Calculated properties

According to HSE06 hybrid DFT, Cu_Zr in m-zirconium dioxide (charge -2, spin 1/2, about C1 symmetry, nucleus: Cu with 4 O at 1.91 to 2.10 Å, part of the defect and with the most spin) has an atomic spin population (Voronoi partitioning) of 0.745 electrons, a s-projected spin magnetization within the atom's PAW sphere of 0.005 electrons, a PAW-sphere p spin population of the atom of -0.001 electrons and a Nd↑ − Nd↓ in the atom's PAW sphere of 0.753 electrons. According to B2GP-PLYP-D3(BJ)//ωB97X-D3(BJ), the dipolar dissociation (DD) channel e⁻ + Ir(NH2)2 → [NH2]⁻ + [Ir(NH2)]⁺ + e⁻ (gas phase) (remark: not checked against measurements) has a thermodynamic energy threshold E_thr at 0 K of 11.11 eV. At the rev-vdW-DF2 level, surface-bound HI on silicon-terminated TaSi2(10-12) shows a change in zero-point energy upon adsorption of 0 eV, a q_Bader(ads) of -0.14 e, an adsorption-induced work function shift Δφ for a surface area of 1.53 nm² per adsorbate of 0.20 eV and a highest-frequency harmonic mode of the adsorbate of 1345 cm-1. At the transition-state theory on rev-vdW-DF2//r2SCAN+rVV10 level, the reaction NiCp2 → C10H9Ni* + H* (by C-H scission; NiCp2 = bis(cyclopentadienyl)nickel) on pristine Ru(0001) (1.01 nm² cell, gas at 10 Pa) (remark: this method missed its lab check on sticking probabilities; crowded by its periodic images) shows a log10(k_rev/s⁻¹) at 250 °C of 6.9 and a log10 of the reaction probability per impingement at T = 250 °C of 0.0. According to B3LYP-D4/C-PCM, the first transition state in the aqueous oxidation of the Si-Si bond of Si(OH)3-SiH3 (a cluster model of silicon) by H2O2 with F⁻ (3 further explicit waters, etchant at 1 mol/L, its parts already together, multistep oxidation; at this point: Si-O forms and 2 H transfers) has a Si-Si bond distance (bond to the leaving group) of 2.356 Å, a magnitude of the imaginary wavenumber of 525 cm-1, a bond-forming Si–O distance of 2.007 Å and an angle θ between the incipient bond and the bond to the leaving group (LG) of 82 °. At the HSE06 hybrid DFT level, the (H_i–O_N) defect complex in sinoite (disilicon dinitride oxide) (in its lowest form at each charge) (remark: not checked against measurements) shows a relaxation volume ΔV_rel of the 0 charge state of 4.0 Å^3, a strain derivative of the formation energy in charge state 0 under tensile biaxial strain in the (001) plane of -98 meV/% and a strain derivative of the defect formation energy under uniaxial tension along [100], charge state 0 of -2 meV/%. According to r2SCAN-D4//ωB97X-D3(BJ), the gas-phase ligand-exchange reaction WCl5 + Zn(C2H5)2 → W(C2H5)Cl4 + Zn(C2H5)Cl (remark: not checked against measurements; strong spin-orbit coupling is left out) has a 298 K activation enthalpy for the doublet channel measured from the separated-reactant asymptote of -24.5 kJ/mol. At the r2SCAN+rVV10//rev-vdW-DF2 level, the surface reaction BOC(CH3)(CHC(CH3)(O))(ads) → acac(ads) + B(ads) on Ir(111) (acac: acetylacetonate) (remark: not checked against measurements) shows a ΔrE for separately adsorbed species of 0.89 eV. At the PBE0-D3(BJ)/SMD//B3LYP-D4 level, Ge–O bond breaking by H3PO4(aq) in the oxide of SiGe modeled as a Ge(OH)3-OSi(OH)3 cluster (3 further explicit waters, etchant at 1 mol/L, associative path) (remark: this method missed its lab check) shows a ΔG of the product complex vs. separated reactants (25 °C) of 3.4 kJ/mol. According to HSE06 ΔSCF on r2SCAN geometries, a Zn atom (with a share of the trapped electrons; neighbours O at 1.91 and 2.03 Å; nearest metal Ga at 2.51 Å; 1.72 Å from the defect) at an O vacancy (charge 0; the missing O was bonded to 2 In, 1 Ga and 1 Zn; nearest metals Ga at 1.6 Å, Zn at 1.7 Å, In at 2.5 Å, In at 3.2 Å and Ga at 3.8 Å) in underdense amorphous InGaZnO4 of density 5.24 g/cm³ (remark: not checked against measurements; a learned potential made the glass) has a zinc 2p core-level binding energy minus its mean value in the film without defects of 0.07 eV. According to RPBE on rescaled r2SCAN geometries, a free-standing wire, 0.95 nm across and running along [001], of TiAl (titanium aluminide) in P4/mmm, tetragonal (indices of the four-atom cell, 18 atoms per repeat, as Al9Ti9, in a competing spin state with moments of up to 1.05 μB that sum to 3.91 μB) has a total energy per 18-atom cell referenced to the spin configuration whose moments reach 1.11 μB and add up to 4.73 μB of 0.010 eV. According to optB88-vdW//r2SCAN+rVV10, the reaction O-H* + HfCp2Me2 → O-Hf(C5H5)Me2* + CpH (HfCp2Me2 = bis(cyclopentadienyl)dimethylhafnium) at a full inhibitor layer of acetic acid (bound by AcOH + OH* → C2H3O2* + H2O; 6.7 per nm²), less one molecule per cell, on amorphous HfO2 with 6.7 OH per nm² (1.19 nm² cell) (remark: not checked against measurements; a surface atom is drawn up, over an unknown barrier; one patch of a glass that a learned potential made) has an E(adsorbed products) − E(separated reactants) of -0.92 eV and a reaction energy including product desorption, relative to the separated reactants of -0.47 eV. According to rev-vdW-DF2//r2SCAN+rVV10, a rearranged form of bare C54-TiSi2(001), after adsorbing 15.3 H per nm² (1.57 nm² cell) (remark: a rebuilt layer, which a real surface needn't reach) has a WF of 4.38 eV and a modification-induced work function change, ΔΦ of -0.21 eV. At the LC-ωPBE-D3(BJ)/SMD//B3LYP-D4 level, the aqueous cleavage of the Si-N bond of Si(OH)2-NH in the ring Si(OH)2NH(SiH2NH)2 (a cluster model of silicon nitride) by water (3 further explicit waters, in pure water, direct path with no adduct) (remark: this method missed its lab check; ωB97M-V's Si-N barriers are far below those from measured etch rates) shows a Gibbs free energy barrier at 25 °C (largest rise from the reactants or any preceding minimum) of 94.7 kJ/mol and a log10 k (Eyring, per bond, k in s⁻¹, 25 °C, pure water) of -3.8. According to r2SCAN+rVV10, a C atom (in C4H11O3Si; bonded to 2 H, O and C; one of 2 alike) of the adsorbed product of the step O-Si(OEt)3* + H2O → O-Si(OH)(OEt)2* + EtOH (earlier: Si(OEt)4 binds at O-H and loses OEt as EtOH) on SiO2 (amorphous, 4.1 surface OH per nm²) (coverage 0.69 per nm²) (remark: one small patch, and a learned potential made the glass; the surface is metastable, as it has a lower form; the product may have lower forms) has a C-H bond distance of 1.09 Å, a C-O bond distance of 1.43 Å, a carbon–carbon bond length of 1.51 Å and a height z (z = 0 at the top heavy atom of the adsorbate-free surface) of 2.4 Å. According to r2SCAN on r2SCAN+rVV10 geometries, reacted Ta(NMe2)5 (split into C8H24N4Ta (on Al and Ru), C2H5N (on Al and Ru) and H (on Ru)) on bare RuAl(110) (coverage 1.00 per nm²) (remark: other products may be lower) has a work function after adsorption of 2.99 eV.